NbW2MoSe8 [Pmm2], uniaxially strained by -3.6% along [001] | PBE+D3(BJ) (remark: doubtful: the average over energy may be far from the value at the Fermi level itself, and can even change the other way) | average DOS within approximately ±0.4 eV of the Fermi level: 0.281 states/eV per atom
Ba2LaCu2TlO7 [Pmm2] | PBE (remark: doubtful) | average DOS within approximately ±0.4 eV of the Fermi level: 0.187 states/eV per atom
Ag9InSnSb [P4mm], uniaxially strained by +1.6% along [110] | PBE | average DOS within approximately ±0.4 eV of the Fermi level: 0.315 states/eV per atom | E(ε) − E(0): 1.094 meV per atom | stress along the uniaxial loading direction (positive for tension): 1.135 GPa
TaAsO [C2/m] | PBE | average DOS within approximately ±0.4 eV of the Fermi level: 0.282 states/eV per atom
W2V2Se3Te5 [P3m1], ferromagnetic configuration | LAK | average DOS within approximately ±0.4 eV of the Fermi level: 0.277 states/eV per atom | spin polarization P close to the Fermi level: 16.32 % | largest atomic spin magnetic moment: 1.214 μB
CsCl-type MnZn | SCAN | average DOS within approximately ±0.4 eV of the Fermi level: 0.382 states/eV per atom | largest atomic spin magnetic moment: 3.868 μB [experiment: Mn0.50Zn0.50 (alloy, β1, CsCl type, Pm-3m): ordered moment 3.4 μB (for Mn, canted, total Mn moment, neutron diffraction)]
HfZrVN3 [P3m1] | PBE (remark: doubtful) | average DOS within approximately ±0.4 eV of the Fermi level: 0.517 states/eV per atom
Hf3Nb2Se8Te2 [P3m1], on the lattice of Hf3V2Se8Te2 | PBE | average DOS within approximately ±0.4 eV of the Fermi level: 0.403 states/eV per atom
Li2FeO3 [C2/m], -2% biaxial strain in the (001) plane | PBEsol | average DOS within approximately ±0.4 eV of the Fermi level: 0.413 states/eV per atom | largest atomic spin magnetic moment: 1.683 μB | E(ε) − E(0): 6.389 meV per atom | mean biaxial stress (tension positive): -6.355 GPa
Pb8C7Ge [P3m1] | revPBE | average DOS within approximately ±0.4 eV of the Fermi level: 0.190 states/eV per atom
WTe2 [Pmn21], -1% uniaxial strain along [010] | PBE+D3(BJ) | average DOS within approximately ±0.4 eV of the Fermi level: 0.278 states/eV per atom | E(ε) − E(0): 1.168 meV per atom | stress along the uniaxial loading direction (positive for tension): -1.570 GPa
ZrTa7C8 [P2/m], at 5 GPa | optB88-vdW | average DOS within approximately ±0.4 eV of the Fermi level: 0.312 states/eV per atom